Computed values

Q: What does RPBE give for cobalt aluminide (Pm-3m, cubic) (stretched equally in all directions within (100), thickness unconstrained) (remark: not checked against measurements; in r2SCAN an instability sets in before the peak)?
A: The biaxial σ_ideal (true stress, first peak) is 28.3 GPa and the nominal equibiaxial strain at the stress maximum is 22 %.

Task: estimate the HSE06 on r2SCAN geometries result for ZnO (P63mc) (wurtzite structure, in biaxial tension in (0001), equal strains in the plane, free along its normal) (remark: not checked against measurements).
Answer: ideal biaxial tensile strength (estimated at the r2SCAN strain of maximum stress) 11.4 GPa

Task: estimate the HSE06 on r2SCAN geometries result for gallium antimonide (F-43m, cubic) (stretched equally in all directions within (110), thickness unconstrained) (remark: not checked against measurements; a rough estimate, from a coarse k-mesh).
Answer: ideal biaxial tensile strength (estimated at the r2SCAN strain of maximum stress) 9.43 GPa

Task: estimate the DFT (r2SCAN) result for boron arsenide (F-43m, cubic) (stretched equally in all directions within (110), thickness unconstrained) (remark: not checked against measurements).
Answer: biaxial σ_ideal (true stress, first peak) 27.2 GPa, nominal equibiaxial strain at the stress maximum 16 % and ideal strength normalized by the biaxial modulus 0.075